When Co3V [#194] (-3% biaxial strain in the (0001) plane) is calculated with MS0, the DOS near E_F (about ±0.4 eV) is 0.590 states/eV per atom.
We ran GGA-PBEsol on Mn2Pd9Zr [#123] (+2.4% uniaxial strain along [100]) and found that its magnetic moment is 0.70 μ_B/atom.
When Br2Cl2Ge [#15] (at 1.5 GPa) is calculated with DD-RSH-CAM, the calculated direct gap E_g,dir is 6.333 eV.
When ordered Sn0.5Ge0.5Si2N4 [#6] (+1% uniaxial strain along [100]) is calculated with optB88-vdW, the reciprocal of the direction-averaged inverse hole effective mass is 1.257 m₀.